Computed values

PtCuPS2 [Cmc21], neutral Ar interstitial, 30-atom cell, from the pure elements / optPBE-vdW (remark: doubtful: it includes the strain energy of another functional's geometry) / formation energy 5.67 eV
BaCuZn2 [R-3m], neutral Cu interstitial, 32-atom cell / DFT-r2SCAN / displacement d_max of the most displaced host atom 1.113 angstrom